Computed values

Crystal; Space group; Case; Functional; Remark; Total energy with respect to the P-62m structure [meV atom⁻¹]
Ca2In; Cmc21; -; MACE-MPA-0 (machine-learned potential); doubtful: it relaxed to a cell whose proportions differ from the given one's by over 8%; 90.64
ZrRuSi; Ima2, no. 46; -; PET-MAD-S 1.6 (machine-learned potential); -; -4.50
CoNiAs; P4/nmm, no. 129; -; LDA; doubtful: it includes the strain energy of another functional's geometry; -71.62
ScAuSn; Pnma, no. 62; -; HSEsol; doubtful: it includes the strain energy of another functional's geometry; 16.53
AgZn5; P4/mmm, no. 123; -; LAK; doubtful: it includes the strain energy of another functional's geometry; 38.80
CaAs; P6_3/mmc, no. 194; initially NiAs-type; HSE06; doubtful: it includes the strain energy of another functional's geometry; 393.2
ZrIrSi; Pnma, no. 62; -; HISS; doubtful: it includes the strain energy of another functional's geometry; -22.71
MgYPd; P6_3/mmc, no. 194; -; HSE06; doubtful: it includes the strain energy of another functional's geometry; 81.57
rock-salt KS; -; -; PET-OMAD-S (machine-learned potential); -; 686.8
BaSb; Fm-3m, no. 225; -; PBEsol+D3(BJ); doubtful: it includes the strain energy of another functional's geometry; 314.2
TiO; Fm-3m, no. 225; -; RPA@r2SCAN; -; 225.7